Compound; Symmetry; Case; Method; Remark; Zr-91 spin-dipolar hyperfine constant A_dip (A∥ = A_iso + 2A_dip) [MHz]
monoclinic ZrO₂; -; S_O, charge +3, spin 1/2, on the O site with 3 Zr at a mean 2.09 Å, about C1 symmetry, nucleus: Zr with 6 O at 2.03 to 2.30 Å and 1 S at 2.98 Å, 2.98 Å from the atom with the most spin; r2SCAN on HSE06 geometries; "this charge is never the stable one; the isotropic part lacks core polarization; in a test radical the isotropic part was over 25% off the all-electron value"; -3.67
HfZrO4; Pc; Ga on Hf's site next to Ta on Hf's site, polar orthorhombic phase, Hf and Zr in alternate (001) planes, charge -1, spin 1/2, about C1 symmetry, nucleus: Zr with 7 O at 2.08 to 2.29 Å, 3.39 Å from the atom with the most spin; DD-PBE0 on HSE06 geometries; "hardly checked against measurements for such a metal; the isotropic part lacks core polarization"; 0.67